Calculated properties

Compound & Symmetry & System & Functional & Remark & Total magnetization of the cell [μB] & Highest spin moment of any atom [μB] \\
\hline
Al6C3N2 & R-3m & Te substituting for N, 1 in 8 & DFT-LDA & doubtful & 0.118 & 0.003 \\
tetragonal F4 Rb2 V1 & I4/mmm & neutral point defect Va_F (next to 1 V), supercell size: 28 atoms & DFT (PBEsol) & - & 1 & 2.442 \\